{"compound": "Cu₂CdIn₂Se₅", "space_group": "Cm", "method": "SevenNet-l3i5 (machine-learned potential)", "polycrystalline shear modulus in the Voigt-Reuss-Hill approximation [GPa]": 17.73, "modulus of elasticity (Hill average) [GPa]": 47.79, "Poisson's ratio (Voigt–Reuss–Hill average)": 0.348, "longitudinal acoustic velocity (polycrystalline average) [km s⁻¹]": 3.730, "polycrystalline transverse sound velocity [km s⁻¹]": 1.802, "ΘD (elastic) [K]": 202.8}
{"compound": "NaH₂I", "space_group": "P2₁/m", "method": "optB88-vdW", "calculated maximum gap around the Fermi energy [eV]": 4.553, "calculated energy of the lowest unoccupied state relative to the highest occupied state [eV]": 4.553}
{"compound": "MgMnSi(100)", "space_group": "P4/nmm", "system": "t_film = 3.8 Å", "method": "PBEsol+SOC", "γ_surf [J/m²]": 1.70}
{"compound": "MgTiAu₄(010)", "space_group": "Cmmm", "system": "t_film = 8.6 Å", "method": "MS-PBEl", "remark": "doubtful: it includes the strain energy of another functional's geometry", "γ_surf [J/m²]": 1.67}
{"compound": "Mg₂ScPd₂", "space_group": "P-3m1", "system": "Zn(Mg) center, site fraction 1/12", "method": "TM", "density of states within about 0.4 eV of the Fermi energy [states/eV per atom]": 0.553}
{"compound": "Cd3ZnSe3Te", "space_group": "Cm", "system": "(010) surface, 6.4 Å film", "method": "HSE06 hybrid DFT", "conduction band minimum below the vacuum level [eV]": 3.61}
{"compound": "Ta₄GaAlC₂", "space_group": "P-6m2", "system": "N(C) center, site fraction 1/8", "method": "HSE06 hybrid DFT", "remark": "doubtful: it includes the strain energy of another functional's geometry", "substitutional energy [eV]": -0.13}
{"compound": "BaSbAs₂", "space_group": "C2/m", "system": "neutral Hᵢ center, supercell size: 32 atoms, reference: pure elements", "method": "PBEsol+D3(BJ)", "remark": "doubtful: it includes the strain energy of another functional's geometry", "energy of formation [eV]": 0.56}